{"compound": "the gas-phase ion-pair formation e⁻ + Si(OMe)2(OiPr) → Si(OMe)2⁺ + OiPr⁻ + e⁻", "method": "B2GP-PLYP-D3(BJ)//ωB97X-D3(BJ)", "remark": "not checked against measurements", "0 K thermochemical limit for the reaction [eV]": 9.60}
{"compound": "CH3CH2CH3(ads) → CH3CH2CH2(ads) + H(ads) on Al3Sc(111) with mixed Al/Sc termination", "method": "harmonic transition-state theory on r2SCAN+rVV10//rev-vdW-DF2", "remark": "the same calculation in rev-vdW-DF2 missed its lab check on barriers", "log10 of the rate constant of the forward reaction in s⁻¹ at 200 °C": -0.8, "log10 of the rate constant of the forward reaction in s⁻¹ at 300 °C": 1.4, "log10 of the rate constant of the forward reaction in s⁻¹ at 400 °C": 3.0, "log10 of the reverse rate constant in s⁻¹ at 300 °C, per site at unit coverages": 1.9, "log10 of the reactive uptake coefficient per gas-surface collision at T = 300 °C": -10.6}
{"compound": "0.5 ML O(3-fold hollow)/Mo(110)-(2×1)", "system": "Ru atom (bonded to 8 C) of intact adsorbed RuCpEt(CO)2, surface coverage 0.89 nm⁻²", "method": "r2SCAN ΔSCF on r2SCAN+rVV10 geometries", "remark": "its lab check passed, but had no case like this; its calibration, in a metal, may not carry over; less sure for a transition metal in a compound", "E_B(Ru 3d5/2) (E_F = 0, calibrated to one experimental line) [eV]": 280.61}
{"compound": "Ni2Si(1 0 1) surface", "space_group": "Pnma, No. 62", "system": "outer planes as cut: Ni/Ni/Ni/Si at depths of 0.0/0.3/0.4/0.7 Å, axes: 5.0 × 3.7 × 7.0 Å", "method": "RPBE//rev-vdW-DF2", "remark": "not checked against measurements", "γ_surf (at mid-range chemical potentials) [J/m2]": 2.21}
{"compound": "SiH4 adsorbed on bare GaSb(110)", "system": "coverage 0.63 per nm², intact", "method": "RPBE-D3//r2SCAN+rVV10", "remark": "the same calculation in r2SCAN+rVV10 missed its lab check", "adsorption energy (negative if bound) [eV]": -0.24}
{"compound": "gas-phase addition pathway from WOF4 + N2H4 to W(NH2NH)(OH)F4", "method": "PW6B95-D3(BJ)//ωB97X-D3(BJ)", "remark": "not checked against measurements", "enthalpy of activation at 298 K (singlet pathway, from separated reactants) [kJ mol⁻¹]": 33.2}
{"compound": "S diffusion along the Σ11 (113)[1-10] symmetric tilt grain boundary in fcc Cu", "method": "DFT (PBEsol)", "remark": "the same calculation in r2SCAN missed its lab check", "energy of substitutional S relative to the lowest-energy S configuration there [eV]": 0.00, "E(S_Cu + V_Cu pair) − E(most stable S state there) [eV]": 0.65, "relative energy of the S interstitial or interstitialcy, referenced to the most stable S state there [eV]": 0.62}
{"compound": "β-Ga2O3", "space_group": "C2/m", "system": "Ni on Ga's site, charge 0, spin 1/2, on the Ga site with 6 O at a mean 2.00 Å, about C1 symmetry, nucleus: O with 2 Ga at 1.85 to 1.96 Å and 1 Ni at 1.91 Å, 1.91 Å from the atom with the most spin", "method": "hybrid DFT (HSE06)", "a_iso(¹⁷O) [MHz]": -15.4, "anisotropic ¹⁷O hyperfine coupling constant b (A∥ = a + 2b) [MHz]": 1.49, "¹⁷O nuclear quadrupole coupling e²Qq/h [MHz]": 6.79, "η_EFG": 0.55, "site spin magnetisation (Voronoi-cell integration) [electrons]": -0.015, "s contribution to the site's PAW-sphere spin magnetisation [electrons]": 0.001}